First-principles data

## SrCuP (P63/mmc), substitutional Cd on the Cu site, 25% Cd
DFT-PBE results
average DOS within approximately ±0.4 eV of the Fermi level: 0.267 states/eV per atom

## Ag2NiSn (P4/nmm)
r2SCAN+rVV10 results
average DOS within approximately ±0.4 eV of the Fermi level: 0.420 states/eV per atom

## W2CuAl5 (Cmmm), under +1.6% of biaxial strain in the (110) plane
DFT (LDA) results
average DOS within approximately ±0.4 eV of the Fermi level: 0.195 states/eV per atom

## WGeSi (P4/nmm), neutral O at an interstitial site, 24-atom cell
DFT (r2SCAN) results
average DOS within approximately ±0.4 eV of the Fermi level: 0.293 states/eV per atom

## Ta2TiCN2 (Pm)
DFT-PBEsol results
average DOS within approximately ±0.4 eV of the Fermi level: 0.394 states/eV per atom

## Y2PS (P4/mmm)
AM05 results
remark: doubtful
average DOS within approximately ±0.4 eV of the Fermi level: 0.307 states/eV per atom

## orthorhombic PtSi, neutral O at an interstitial site, 32-atom cell
DFT (r2SCAN) results
average DOS within approximately ±0.4 eV of the Fermi level: 0.197 states/eV per atom

## BeCo2Si (Fm-3m)
PW91 results
remark: doubtful
average DOS within approximately ±0.4 eV of the Fermi level: 0.402 states/eV per atom

## V3Mn3Sn2 (P-6m2)
DFT-PBEsol results
average DOS within approximately ±0.4 eV of the Fermi level: 0.901 states/eV per atom
spin polarisation near the Fermi level: 8.21 %
maximum site-projected spin moment: 1.523 μB

## PtSSe (P-3m1)
LAK results
average DOS within approximately ±0.4 eV of the Fermi level: 0.111 states/eV per atom

## In4BAs2Sb3 (Cm)
PW91 results
average DOS within approximately ±0.4 eV of the Fermi level: 0.095 states/eV per atom

## ordered Ga0.4Al0.6 (C2/m), substitutional Sn on the Ga site, 1 in 16
DFT (r2SCAN) results
average DOS within approximately ±0.4 eV of the Fermi level: 0.355 states/eV per atom